Computed values

When WTi2VO8 [C222] is calculated with SevenNet-0 (machine-learned potential) (remark: doubtful: it relaxed to a cell whose proportions differ from the given one's by over 8%), the G_Hill is 34.05 GPa, the modulus of elasticity (Hill average) is 95.22 GPa, the Poisson's ratio νH in the Hill approximation is 0.398, the longitudinal sound speed in the polycrystalline material is 6.247 km s⁻¹, the shear sound speed (polycrystalline) is 2.568 km s⁻¹ and the elastic-constant Debye temperature TD is 375.0 K.
We ran PET-MAD-S 1.6 (machine-learned potential) on Hf2SiN4 [I-42d] and found that its G_Hill is 99.22 GPa, its modulus of elasticity (Hill average) is 254.5 GPa, its C11 is 314.6 GPa, its C12 is 159.3 GPa, its C13 is 115.4 GPa and its C33 is 344.6 GPa.